orthorhombic IrNi5CuAu (space group No. 71) / DFT-PBEsol / energy of mixing ΔE_mix (reference states: IrNi5Cu2 and IrNi5Au2, both in space group Immm): 4.333 meV per atom